Within r²SCAN + Landauer transport, Mn substituting for Ni at the Σ9 (221)[1-10] symmetric tilt grain boundary in CsCl-type NiAl (1.35 solute atoms per nm²) (remark: this method missed its lab check on pure metals' clean boundaries; a lower structure may exist; what a magnetic solute adds depends strongly on the functional; may not be converged) is found to have a specific resistance of one spin channel alone (spin up) of 2.09 fΩ m² and a specific resistance of one spin channel alone (spin down) of 2.29 fΩ m².

Within r²SCAN + Landauer transport, Mn substituting for Al at the Σ11 (113)[1-10] symmetric tilt grain boundary of L1₂ Al3Sc (0.9 at/nm² of solute) (remark: this method missed its lab check on pure metals' clean boundaries; what a magnetic solute adds depends strongly on the functional; may not be converged) is found to have a specific resistance of one spin channel alone (spin up) of 3.12 fΩ m² and a specific resistance of one spin channel alone (spin down) of 3.34 fΩ m².